First-principles data

Crystal	Case	Functional	Remark	Transition level above valence band of amorphous In2O3 (0/-1) [eV]
In on Hf's site near the interface of amorphous HfO2 on amorphous In2O3	2.2 Å into the amorphous HfO2 from interface 1, at a site bonded to 6 O	TASK	one site in one model; a metastable level in HSE06; the same calculation in HSE06 missed its lab check	0.33